First-principles data

Task: estimate the DFT-PBEsol result for BaGdCl5 in C2/c, monoclinic.
Answer: highest spin moment of any atom 6.932 μ_B

Task: estimate the DFT-PBEsol result for Rh4InSe8 in F-43m, cubic.
Answer: DOS within ~0.4 eV of E_F 0.540 states/eV per atom